First-principles data

| formula | functional | remark | result |
|---|---|---|---|
| an adatom of Cr on free-standing monolayer InSe | dielectric-dependent range-separated hybrid r2SCAN | - | ground-state charge for electron chemical potential at midgap 1 e; stable charge state, max. 1 e; lower end of the range of stable charges -1 e |
| Ta_Mo in freestanding 1L MoS₂ (2H phase, biaxial strain ε = −2%) | dielectric-dependent range-separated hybrid r2SCAN | a charge is only barely stable | ground-state charge for electron chemical potential at midgap -1 e; stable charge state, max. 1 e; lower end of the range of stable charges -1 e |
| Pb substituting for N in free-standing single-layer h-BN | HSE06 | - | ground-state charge for electron chemical potential at midgap 0.00 e; stable charge state, max. 1 e; lower end of the range of stable charges -1 e |
| K adsorbed on free-standing monolayer 1T-SnSe₂ | dielectric-dependent range-separated hybrid r2SCAN | - | ground-state charge for electron chemical potential at midgap 1 e; stable charge state, max. 1 e; lower end of the range of stable charges 0.00 e |
| cesium adatom on a free-standing trigonal-prismatic (2H) WSe₂ monolayer | rev-vdW-DF2 | - | ground-state charge for electron chemical potential at midgap 1 e |
| adjacent Nb_Mo–O_Se complex in free-standing monolayer 2H-MoSe₂ | dielectric-dependent range-separated hybrid r2SCAN | - | ground-state charge for electron chemical potential at midgap -1 e; stable charge state, max. 0.00 e; lower end of the range of stable charges -1 e |
| P_S in free-standing monolayer 2H-WS₂ under 2% biaxial tensile strain | r2SCAN+rVV10 | - | ground-state charge for electron chemical potential at midgap -1 e |
| substitutional Al on the Ge site in a freestanding puckered GeSe monolayer | HSE06 | - | ground-state charge for electron chemical potential at midgap 0.00 e; stable charge state, max. 1 e; lower end of the range of stable charges -1 e |